Simulation summary

Cd₂HgZnSe₄ [Cm, #8]; PET-OMat-S (machine-learned potential); E_f -0.45 eV/atom
rock-salt CsCl [Fm-3m]; r²SCAN+D3(BJ); E_f -2.29 eV/atom; vs measured: CsCl (B2, Pm-3m): formation enthalpy = -432.9 kJ/mol (298 K)
GeZn₆O₇ [C2/m, #12]; PBE; E_f -1.16 eV/atom
Mn₆InGaC₂ [Fm3̄m, #225], ferromagnetic configuration; LDA (remark: doubtful: it includes the strain energy of another functional's geometry); E_f -0.05 eV/atom
InBN2 [Pmm2]; r²SCAN (remark: doubtful: it includes the strain energy of another functional's geometry); E_f 0.00 eV/atom
CsCl-type LiAu [Pm-3m]; PBEsol; E_f -0.51 eV/atom
Ba₂TiVS₆ [P3̄m1, #164]; LDA; E_f -1.69 eV/atom
6H-SiC [P63mc], started as P63mc; PBE+D3(BJ) (remark: doubtful: it includes the strain energy of another functional's geometry); E_f -0.29 eV/atom; vs measured: formation enthalpy = -65.2 kJ/mol, or -0.338 eV/atom (6H, 298 K)
Re₂Se₃Te [Pmn2₁, #31]; TPSS (remark: doubtful: it includes the strain energy of another functional's geometry); E_f 0.02 eV/atom
HgSnSTe [P4/mmm, #123]; LDA; E_f -0.18 eV/atom
TiTaS₄ [P6̄m2, #187]; rSCAN (remark: doubtful: it includes the strain energy of another functional's geometry); E_f -1.26 eV/atom
ZrSi₃O₈ [Pm, #6]; PBE; E_f -2.75 eV/atom
PbZnTe2 [P-4m2]; PET-OMAD-S (machine-learned potential); E_f -0.18 eV/atom
Nb₂SiC [P4/mmm, #123]; PET-OMAD-S (machine-learned potential); E_f -0.08 eV/atom
GaAlN2 [P3m1]; PBE (remark: doubtful: it includes the strain energy of another functional's geometry); E_f -0.84 eV/atom
Sr₂CaTi₃O₉ [Cmmm, #65]; SevenNet-0 (machine-learned potential); E_f -3.16 eV/atom
LiTaO3 [R-3c]; PBE; E_f -2.69 eV/atom; vs measured: LiTaO3 (hexagonal, R3c): formation enthalpy = -1419.2 kJ/mol (298 K)
HfTaTe4 [P2/m]; rev-vdW-DF2; E_f -0.54 eV/atom
Sr2NbSnO6 [P4/mmm]; PW91; E_f -2.59 eV/atom
GeNb₃C₃Sn [P3m1, #156]; PET-OMat-S (machine-learned potential) (remark: doubtful: it includes the strain energy of another functional's geometry); E_f 0.23 eV/atom
BaZrTe₃ [P6₃/mmc, #194]; PBEsol (remark: doubtful: it includes the strain energy of another functional's geometry); E_f -1.17 eV/atom
LaBiAl₂O₆ [P3̄m1, #164]; PBE; E_f -2.51 eV/atom
Sn3GeO8 [Pmm2]; PBE; E_f -1.60 eV/atom
GaAlNP [Pm, #6]; PET-OMat-S (machine-learned potential); E_f -0.46 eV/atom
NaMnAs [P4/nmm, #129]; PBEsol; E_f -0.37 eV/atom
ZnGePAs [P3m1, #156]; PET-OMAD-S (machine-learned potential); E_f -0.13 eV/atom
TiRuSi2 [Pmn21]; PBE (remark: doubtful: it includes the strain energy of another functional's geometry); E_f -0.57 eV/atom
MnGe [P2₁3, #198]; LDA (remark: doubtful: it includes the strain energy of another functional's geometry); E_f -0.12 eV/atom
LaCrGa [P21/c]; PBE; E_f -0.06 eV/atom
MoW₂S₃Se₃, nanosheet; rVV10 (remark: doubtful: it includes the strain energy of another functional's geometry); E_f -0.57 eV/atom
MgZnO₂ [C2, #5]; PBEsol; E_f -2.11 eV/atom
Cd₅HgSTe₅ [Cm, #8]; PBEsol; E_f -0.36 eV/atom